Simulation summary

Q: What does DFT-r2SCAN give for Ag<sub>In</sub> in ZrIn<sub>6</sub> (space group Fm-3m, No. 225) (1/24 substitution)?
A: The density of states within about 0.4 eV of the Fermi level is 0.482 states/eV per atom.

Task: estimate the DFT-PBEsol result for a (0001)-oriented film of TaCo<sub>2</sub>Ni (~12 Å thick, indexed on the ordered crystal's axes).
Answer: calculated band gap 0.0 eV